{"compound": "NiAuZn3(0 1 0) surface", "space_group": "P21/m, #11", "system": "thickness t = 3.7 Å", "method": "DFT-r2SCAN", "average nearest-neighbor distance [angstrom]": 2.484, "separation of the film's two opposite outermost atomic planes [angstrom]": 2.570, "shortest interatomic contact [angstrom]": 2.436}
{"compound": "Ga6N4PAs", "space_group": "P3m1", "system": "neutral N vacancy (site 2 of 4), 36-atom cell", "method": "DFT-PBEsol", "theoretical electronic gap between occupied and empty levels [eV]": 0.000}
{"compound": "MnAu2Ag6", "space_group": "C2/m", "system": "(001) surface, 12.1 Å film", "method": "HLE17", "density of electronic states g(E) within roughly 0.2 eV on either side of the Fermi level [states/eV per atom]": 0.286, "spin polarisation in the vicinity of the Fermi level [%]": -21.83, "maximum spin magnetic moment on a single atom [Bohr magnetons]": 4.358}
{"compound": "NbPdSi", "space_group": "Pnma, #62", "system": "Co at the Pd position, substituted fraction x = 1/8", "method": "DFT-PBEsol", "energy of substitution [eV]": 0.1}